Computed values

r2SCAN ΔSCF predicts that a Zn atom (neighbours O at 1.98, 1.98, 2.00 and 2.01 Å; nearest metal Ga at 2.79 Å) in amorphous indium gallium zinc oxide with an atomic ratio of In:Ga:Zn = 1:2:1 (defect-free, quenched sample 6) (remark: not checked against measurements; a learned potential made the glass) has a Zn 2p XPS binding energy shift vs. the mean over Zn atoms in the defect-free film of 0.02 eV.